DFT results

| Formula | Space group | Functional | Wavelength (dip in reflectance) [nm] | Reflectance (dip in reflectance) [%] |
|---|---|---|---|---|
| TlLa5Te4 | I4/m | r²SCAN+rVV10 | 480 | 19 |
| Mn2TiAl | P4/mmm | DFT (r2SCAN) | 560 | 47 |
| VS2 | R-3m | r²SCAN+rVV10 | 400 | 26 |
| TiPd2Pt | Cmcm | DFT (r2SCAN) | 500 | 61 |
| Cr3Pt | Pm-3n | DFT (r2SCAN) | 560 | 51 |
| Ca3PtIn5 | P-62m | DFT (r2SCAN) | 400 | 48 |
| Sc3Ir4Zn | R-3m | DFT (r2SCAN) | 400 | 36 |
| HfTiCAs | P-6m2 | DFT (r2SCAN) | 570 | 41 |
| Ca5LaIn6 | Cmmm | DFT (r2SCAN) | 570 | 57 |
| Cu3MoS4 | P-43m | DFT (r2SCAN) | 610 | 23 |
| D022-TiGa3 | - | DFT (r2SCAN) | 390 | 53 |
| MgZrCuAu | F-43m | DFT (r2SCAN) | 620 | 45 |
| ZrTiGe | P-62m | DFT (r2SCAN) | 480 | 38 |
| Mn3Co2 | R-3m | DFT (r2SCAN) | 500 | 52 |
| La3RhPd2In2Sn | Amm2 | DFT (r2SCAN) | 420 | 43 |
| Ti4InC2Se | P-6m2 | DFT (r2SCAN) | 410 | 39 |